Calculated properties

formula & space group & system & theory & remark & result \\
\hline
gallium monophosphide (GaP) & - & point defect Ga$_\text{i}$, μ$_{tot}$(q = +1) = 0 μB, μ$_{tot}$(q = 0) = 1 μB & HSE06 hybrid DFT & one charge is never the lowest (negative U); such energies were too low in their lab check & optical ionization energy (vertical) for electron detrapping from charge 0 1.20 eV; vertical emission energy for radiative hole capture at charge state 0 1.06 eV \\
initially clean Ag(100) after adsorption of 9.0 F atoms per nm² & - & 1.33 nm² supercell & r2SCAN+rVV10 & from a provisional projection & avg. ICOHP (Ag–Ag back bonds, intact), before modification, surface Ag binding 3 added F -0.65 eV; average back-bond ICOHP to Ag after surface modification (unbroken bonds, surface Ag with 3 added F) -0.54 eV \\
amorphous In-Zn oxide (In:Zn = 5:1) & - & In atom (bonded to 6 O at 2.03 to 2.55 Å), defect-free, quenched sample 3 & HSE06 on r2SCAN geometries & such values missed their lab check, which had only other elements; a learned potential made the glass & ¹¹⁵In quadrupolar coupling constant C_Q -252 MHz \\
an α-In2Se3-type monolayer of Al2Se2Te (Se-Al-Se-Al-Te from the bottom) & - & the polar form is the one with its fourfold metal below, in a form that is polar, but stacked as AbBaC, on its own relaxed lattice & r2SCAN meta-GGA & not checked against measurements & energy difference ΔE with respect to the polar phase 7.24 meV per 5-atom cell \\
reaction Cu(hfac)(vtms)* → Cu(vtms)* + hfac* on Al/Cu-terminated η2-CuAl(001) (axes b < c < a) & - & hfac: hexafluoroacetylacetonate, vtms: vinyltrimethylsilane, SiC5H12 & r2SCAN+rVV10//rev-vdW-DF2 & this method puts whole depositions too far uphill & reaction energy relative to isolated adsorbed species, without coadsorbate interactions -0.29 eV \\
wurtzite ZnO with 25% Be on the cation sublattice & - & (0001)-oriented film at -2% epitaxial strain, biaxial, one Zn$_{36}$Be$_{12}$O$_{48}$ special quasirandom structure, uniform switching through the hexagonal layered (h-BN-type) phase & DFT (PBEsol) & not checked against measurements & polarisation switching barrier 275.9 meV per formula unit; energy of the switched state referenced to the as-built state, dopants staying on the same sites -3.3 meV per formula unit; half the switched polarization along c 100.9 μC/cm2 \\
gaseous TiCp(OMe)3 & - & name: (cyclopentadienyl)trimethoxotitanium & binary-encounter-Bethe (BEB) theory on G0W0 levels//ωB97X-D3(BJ) & not checked against measurements & electron-impact ionization rate constant (Maxwellian EEDF, T$_e$ = 2 eV) 8.8e-16 m³/s; electron-impact ionization rate constant (Maxwellian EEDF, T$_e$ = 3 eV) 6.6e-15 m³/s; electron-impact ionization rate constant (Maxwellian EEDF, T$_e$ = 5 eV) 4.1e-14 m³/s; electron-impact ionization rate constant (Maxwellian EEDF, T$_e$ = 10 eV) 2.1e-13 m³/s \\
α-AlF$_3$(01$\bar{1}$2) plus one AlF$_3$ unit & - & ligand transfer F* + Al(NMe2)3 → NMe2* + AlF(NMe2)2, which hands NMe2 to the added Al atom (originally bonded to 5 F), 1.92 nm² supercell & RPBE//r2SCAN+rVV10 & not checked against measurements; the product has a lower form & reaction energy from the strongest-bound state located to the separated products 1.12 eV \\
Ti(N(CH3)2)2Cl2 adsorbed on Si-terminated C49-TiSi2(021) (axes a < c < b) & - & - & RPBE//rev-vdW-DF2 & the same calculation in rev-vdW-DF2 missed its lab check; some starts fell apart, so it may be short-lived & adsorption energy E$_{ads}$ (negative = bound) 0.32 eV; formation energy relative to Ti(s), CH$_4$(g), NH$_3$(g), HCl(g) and H$_2$(g) 1.36 eV \\
iridium monosilicide (IrSi) & Pnma, #62 & MnP prototype, b < a < c setting, [010] tensile loading, other stresses relaxed to zero & DFT (PBEsol) & not checked against measurements; in r2SCAN an instability sets in before the peak & engineering tensile strain at peak stress 27.5 % \\
I adsorbed on clean ZrN(100), coverage 1.2 nm⁻² & - & reaction 1/2 I2(g) → I(surface), 0.84 nm² supercell & RPBE//r2SCAN+rVV10 & not checked against measurements & avg. reaction energy, zero to current coverage -2.15 eV \\
short-circuited RuO$_2$(100)/Hf$_{0.5}$Zr$_{0.5}$O$_2$(001)/RuO$_2$(100) capacitor with a polar Pca2_1 film and O-terminated electrodes & - & 8 cation planes thick, ordered alloy, rutile RuO2 strained to fit the film, abrupt single-domain model, polarization counted from cubic fluorite, with 1 O removed for each outermost cation at its top interface, polarized toward the top interface & LDA on r2SCAN+rVV10 geometries & the same calculation in HSE06 missed its lab check; an electrode reconstructed & electron Schottky barrier height with polarization pointing away from the interface 3.01 eV; Φ$_n$ (P pointing toward the interface) 2.00 eV; hole barrier Φ$_h$ at the interface with negative bound polarization charge 0.99 eV; E$_F$ − E$_V$ at the interface that the polarisation points towards 2.00 eV \\
N on O's site with added H near the interface of amorphous HfO2 on amorphous In2O3 & - & 2.3 Å into the amorphous In2O3 from interface 1 & HISS & one site in one model; includes a wider rearrangement of the stack; the passivant doesn't stay bonded at the defect; not checked against measurements & hydrogen binding energy (positive when bound, relative to the free atom) for a charge-conserving reaction at q = +4 2.74 eV; hydrogen binding energy (positive when bound, relative to the free atom) for a charge-conserving reaction at q = +3 3.78 eV \\
HfCp(NMe2)3 adsorbed on fluorinated bixbyite Y2O3(111), with 3.1 bridging F per nm² & - & non-dissociative adsorption, θ = 0.52 nm⁻² & r2SCAN+rVV10 in VASP & not checked against measurements & adsorption energy (negative if bound) -1.94 eV \\
zinc-blende ZnSe & F-43m & Cl on Se's site next to In on Zn's site, charge 0, atom: Se with 3 Zn at 2.43 to 2.45 Å and 1 In at 2.72 Å, 2.7 Å from the defect & r2SCAN meta-GGA & - & QTAIM atomic charge of Se in the ground state -0.83 e; Δq$_{Bader}$(Se) relative to the pristine bulk -0.03 e \\
fluorine-passivated α-Al$_2$O$_3$(0001) with 10.2 fluorine atoms per nm² & - & ligand transfer F* + B(CH3)3 → CH3* + BF(CH3)2, which hands CH3 to a top Al atom (originally bonded to 2 O and 2 F), 1.37 nm² supercell & r2SCAN+rVV10 & the starting site has a lower form & zero-point energy correction to the activation barrier, relative to the adsorbed state -0.01 eV; ZPE correction to the transition-state energy (vs. separated reactants) 0.05 eV; zero-point correction to the adsorption energy before reaction 0.05 eV; ZPE correction to the reaction energy (separated reactants → separated products) -0.01 eV \\
a-In-Ga-O (cation ratio In:Ga = 1:1) & - & In atom (with a share of the trapped electrons; neighbours O at 2.13, 2.14, 2.24 and 2.35 Å; nearest metal In at 2.79 Å; 2.84 Å from the defect) at interstitial H (charge -1; as a hydroxyl; nearest metals Ga at 2.6 Å, In at 2.7 Å, In at 2.9 Å, In at 2.9 Å and Ga at 2.9 Å) & r2SCAN ΔSCF & not checked against measurements; a learned potential made the glass; metals trap two of the electrons, and in HSE06 such forms are almost never as stable as charge +1; without the cell's charged background, about 0.2 eV higher per unit of positive charge & In 3d XPS binding energy shift vs. the mean over In atoms in the defect-free film -0.26 eV \\
InAl3As4 & P-43m & Cr on In's site, an ordered alloy & DD-RSH-CAM & this method missed its lab check on levels & spectral width of the emission at room temperature (e⁻ capture, initial q = 0) 0.26 eV \\
amorphous InGaZnO4 (cooled at 270 K/ps) & - & metal atom (of those within 4 Å) whose 1s level changes most at interstitial H (charge +1) & HSE06 ΔSCF on r2SCAN geometries & not checked against measurements; a learned potential made the glass; without the cell's charged background, about 0.2 eV higher per unit of positive charge; some sites include a lasting rearrangement of the glass & Zn 2p CLS (min. of 13 Zn sites, site BE minus average Zn BE in the defect-free film) -0.05 eV; maximum ΔE$_B$(Zn 2p) over 13 Zn-occupied sites, referenced to the mean for Zn in the defect-free film 1.16 eV; average Zn 2p binding energy shift of the 8 Zn atoms coordinated by 4 O, with respect to the Zn average in the defect-free film 0.31 eV \\
gaseous Sn(allyl)2 & - & name: bis(allyl)tin & G0W0@ωB97X-D3(BJ)//ωB97X-D3(BJ) & not checked against measurements & ionization energy of occupied level 14, counted from the highest, degenerate levels grouped 18.7 eV; ionization energy of occupied level 15, counted from the highest, degenerate levels grouped 21.6 eV; ionization energy of occupied level 16, counted from the highest, degenerate levels grouped 24.5 eV; ionization energy of occupied level 17, counted from the highest, degenerate levels grouped 25.5 eV \\
Cr at the coincidence boundary between Mo (001) and TiN (001) & - & 1 solute per 0.79 nm², 8:9 surface unit cell match, twist angle 45°, TiN strain -0.7% and -0.7% & RPBE & not checked against measurements; an idealized interface, with no sites tried inside the TiN & segregation energy at the most stable site, relative to a substitutional site in bulk Mo (negative = favorable segregation) -0.77 eV \\
C on Si's site with added H near the interface of SiO2 on the polar faces of 4H-SiC & - & 3.8 Å into the 4H-SiC from interface 2, the C face, (000-1), of 4H-SiC against SiO2 & HISS & one site in one model; the passivant doesn't stay bonded at the defect; the same calculation in HSE06 missed its lab check & thermodynamic charge-state transition energy (+1/0) measured from the valence band top of 4H-SiC 1.61 eV; thermodynamic charge-state transition energy (0/-1) measured from the valence band top of 4H-SiC 3.12 eV \\
Ca/Nb co-doped tetragonal ZrO$_2$ (P42/nmc) with 6.25% Ca and 12.5% Nb on the cation sites & - & zero pressure, one Zr$_{26}$Nb$_4$Ca$_2$O$_{64}$ SQS & DFT (PBEsol) & not checked against measurements; the cell is held, and may deform if free & tr(ε$_∞$)/3 5.63 \\
amorphous ZrO2 on amorphous Al2O3 & - & O atom (bonded to 3 Zr at 2.12 to 2.21 Å; 1.9 Å from the defect's centre; 3.3 Å into the amorphous ZrO2 from the interface) at an O vacancy (charge 0; 4.2 Å into the amorphous ZrO2 from the interface) in a stack & r2SCAN ΔSCF on HSE06 geometries & atoms' shifts narrowly missed their lab check; one small model of the interface; includes a wider rearrangement of the stack & O 1s BE shift (reference: mean peak position inside the amorphous ZrO$_2$, defect absent) -0.62 eV \\
amorphous Al$_2$O$_3$ on ($\bar{2}$01) β-Ga$_2$O$_3$ & - & Ga atom (bonded to 5 O at 1.84 to 2.07 Å; 2.3 Å from the defect's centre; 6.9 Å into the β-Ga2O3 from the other interface) at an O vacancy (charge +2; 6.0 Å into the β-Ga2O3 from the interface) in a stack & PBEsol ΔSCF on HSE06 geometries & atoms' shifts narrowly missed their lab check; one small model of the interface; the glass has partly ordered & Ga 2p core-level shift relative to the mean line in defect-free β-Ga$_2$O$_3$ 0.73 eV; initial-state part of the Ga 2p shift (relative to the mean line inside the β-Ga2O3 without the defect) 0.84 eV; final-state (screening) part of the Ga 2p shift (relative to the mean line inside the β-Ga2O3 without the defect) -0.11 eV \\
polar orthorhombic (Pca21) HfO$_2$ with Be on 3.12% of the cation sites and compensating vacancies on 1.56% of the O sites & - & (001) film, +2% biaxial strain, one Hf$_{31}$BeO$_{63}$ SQS, lowest-barrier unconstrained switching path found, 32 f.u. & DFT (PBEsol) & not checked against measurements; the path passes a structure below both polar states & polarisation switching barrier 18.2 meV per formula unit \\
one Nb atom on free-standing monolayer 1H-WSe2 with two neighbouring Se vacancies in the upper face & - & - & rev-vdW-DF2 on r2SCAN+rVV10 geometries & not checked against measurements; the top is a crossing of two electronic states; from below, a trap on the path costs more to leave; leaving the opening costs more & top-to-bottom penetration barrier (E$_b$) from the as-landed adsorbed state 3.77 eV \\
fourth intermediate in the aqueous cleavage of the Ge-O bond of GeF3-OSiH3 (a cluster model of SiGe's oxide) by acid hydrolysis with H3O⁺ & - & 3 further explicit waters, etchant at 1 mol/L, associative path; at this point: adduct & ωB97M-V/SMD//B3LYP-D4 & - & bond order (Wiberg) of the Ge–O linkage to the departing fragment 0.40; IAO partial charge of the central Ge 1.85 e; q$_{IAO}$(leaving O) -0.81 e \\
clean InAs(001)-β2(2×4) & - & neutral Ga atom on In's site, 2.96 nm² supercell & r2SCAN+rVV10 & - & mean length of the Ga atom's bonds to the host (in the second atomic layer (a fourfold site)) 2.52 Å; mean length of the Ga atom's bonds to the host (in the second atomic layer (a threefold site)) 2.44 Å; mean Ga-host bond length, fourth atomic layer 2.47 angstrom; mean Ga-host bond distance (Ga in the 6th atomic layer) 2.47 angstrom \\
ZrO$_2$($\bar{1}$11) (monoclinic, clean surface) & - & ordered monolayer of the carboxylic acid C8H8O2 (R-COOH → RCOO* + H*, R = benzyl, H* on a surface anion) & optB88-vdW on rev-vdW-DF2 geometries & this kind of calculation missed its lab check & coverage Γ with the lowest energy per adsorbed molecule (2.25 or 4.51) 2.25 molecules/nm² \\
SiH2Cl adsorbed on Si-terminated CoSi2(111) precovered with 9.0 Cl per nm² & - & 1.12 nm² cell & optB88-vdW//rev-vdW-DF2 & the same calculation in rev-vdW-DF2 missed its lab check on clean surfaces; may include a further rebuilding of the surface & formation energy referenced to gas-phase SiH$_4$, HCl and H$_2$ -0.17 eV; adsorption energy difference from the bare surface (positive if weaker) 1.55 eV \\
bare Si(100) slab with p(2×2) dimer buckling & - & C atom (bonded to H and 2 C, and to Si of the surface; one of 2 alike) of intact adsorbed aniline, at a coverage of 0.85/nm² & PBEsol ΔSCF on r2SCAN+rVV10 geometries & not checked against measurements & core-level C 1s binding-energy shift relative to C bonded to H and 2 C in gaseous aniline, a mean over 2 such atoms -0.24 eV \\